Simulation summary

[r2SCAN+rVV10] Ge(100)-(2×1), with one H on each dimer atom, reaction Ge-H* + MoCl5 → Ge-MoCl4* + HCl, 1.28 nm² cell: bond distance of the new Mo-Ge bond in the final state = 2.56 Å